Mg(SH)Cl (P63mc) by r2SCAN+rVV10 shifted to the HSE06 gap -> n(0) 1.80, electronic part of the relative permittivity (εel) 3.24, refractive index n (λ = 589 nm) 1.83, long-wavelength birefringence 0.009, birefringence value (Δn) at λ = 589 nm 0.006, Abbe number 39
AlSnO4B (Pnma) by r2SCAN shifted to the HSE06 gap -> n (E ∥ a, λ = 589 nm) 1.97, refractive index along the b axis at 589 nm 2.19, nc(589 nm) 2.01
Mn4VTa5 (P4/mmm) by r2SCAN -> volume per atom 14.4 Å3/atom
Ag3Sc2La3 (Immm) by r2SCAN -> volume scaling exponent of the magnetic moment 0.33, bulk modulus 53.1 GPa
Y3La5Te8 (R-3m) by r2SCAN+rVV10 -> nearest-neighbour bond length d(Y–Te) 3.10 Å, nearest-neighbour bond length d(La–Te) 3.17 Å
Cu7Mg6 (R-3m) by r2SCAN -> average net Bader charge per Mg atom 1.44 e, average net Bader charge per Cu atom -1.17 e
AlAg3Ca3 (C2/m) by r2SCAN -> average Bader volume of Ca 16.2 Å3, average Bader volume of Ag 36.7 Å3, average Bader volume of Al 18.6 Å3
GaAgP2Se6 (P-31c) by r2SCAN+rVV10 -> conduction-band density-of-states effective mass 0.23 m₀, electron effective density of states (Nc) at 300 K 2.7e+18 cm⁻³, gap to the next-higher conduction band 0.78 eV, hole effective mass mh* 1.6 m₀, valence-band density-of-states effective mass 5.1 m₀, effective density of states in the valence band at 300 K 2.9e+20 cm⁻³